InGaZnO4 (IGZO) [P2/m, No. 10], F incorporated on the O sublattice complexed with Li incorporated on the Zn sublattice, Ga and Zn ordered in rows, charge +2, spin 1, on the O site with 3 In and 1 Zn at a mean 2.12 Å, about C1 symmetry, nucleus: Ga with 5 O at 1.85 to 2.09 Å, 1.97 Å from the atom with the most spin, mean of 2 alike / PBEsol on HSE06 geometries (remark: the isotropic part lacks core polarization) / isotropic hyperfine parameter a(⁶⁹Ga): -25.6 MHz / axial hyperfine coupling constant b of ⁶⁹Ga (with A∥ = a + 2b): 0.16 MHz
monoclinic HfO2(010) between W(110) electrodes with 5.6 more O per nm², N on O's site (1.7 Å into the monoclinic HfO2(010) from the electrode's outer plane; nearest its centre are N at 0.0 Å, W at 2.0 Å and W at 2.1 Å) in a stack / PBEsol on r²SCAN geometries (remark: atoms' shifts narrowly missed their lab check; one small model of the interface) / change in initial-state W 4f binding energy caused by the defect at one atom 2.0 Å from its centre: 0.00 eV / change in initial-state W 4f binding energy caused by the defect at one atom 2.1 Å from its centre: 0.05 eV / initial-state contribution to the defect-induced Hf 4f binding-energy shift ΔEB, averaged over 2 atoms at a distance of 2.1 Å from the defect center: -0.19 eV / initial-state contribution to the defect-induced O 1s binding-energy shift ΔEB, averaged over 2 atoms at a distance of 2.7 Å from the defect center: 0.00 eV / change in initial-state O 1s binding energy caused by the defect at one atom 2.8 Å from its centre: -0.08 eV / initial-state O 1s binding-energy shift caused by the defect (mean over 2 atoms 2.9 Å from the defect's centre, the 3rd highest in value of 3 sorts there): -0.06 eV
MgO (magnesium oxide), F incorporated on the O sublattice complexed with a Mg vacancy, lowest-energy configuration for each charge state / HSEsol (remark: not checked against measurements) / acceptor ionization energy (0/1-): 0.70 eV / linear pressure coefficient of ε(0/-1) − E_VBM: 5 meV/GPa / pressure derivative of the (0/-1) level depth below the conduction-band minimum: 58 meV/GPa
hydrogen-passivated Si0.5Ge0.5(100)-2×1 surface with a single H bonded to every dimer atom, etch step (*Ge)(*GeH)(*Si)SiH + H(g) → (*Ge)(*GeH)SiH2 + *Si• (H• breaking the Si-Si back bond), at a site with one Si that starts bonded to H at 1.49, Si at 2.36, Ge at 2.40 and Ge at 2.45 Å, whose 2.36 Å bond breaks, 1.22 nm² cell / HSE06-D3(BJ)//r²SCAN+rVV10 (remark: not checked against measurements; one random arrangement of the alloy) / product energy relative to the separated reactants: -0.97 eV